Compound & Symmetry & Functional & Minimum optical phonon frequency ω_min at the Γ point (imaginary modes negative) [1/cm] \\
\hline
GaBP2 & P-4m2 & r²SCAN & 176.6 \\